{"compound": "CaLaNi2Pt6B2", "space_group": "Cmmm, #65", "method": "r²SCAN", "product of resistivity and electron mean free path along the least favourable axis [×10⁻¹⁶ Ω m²]": 26.9}
{"compound": "Ta3Nb6W", "space_group": "P21/m, #11", "method": "r²SCAN", "product of resistivity and electron mean free path along the least favourable axis [×10⁻¹⁶ Ω m²]": 8.00}
{"compound": "Ni4Pd", "space_group": "Immm, #71", "method": "r²SCAN", "product of resistivity and electron mean free path along the least favourable axis [×10⁻¹⁶ Ω m²]": 6.77, "spin polarisation of the current [%]": 33}
{"compound": "Au4ZnIn", "space_group": "P21/m", "method": "r²SCAN", "product of resistivity and electron mean free path along the least favourable axis [×10⁻¹⁶ Ω m²]": 12.6}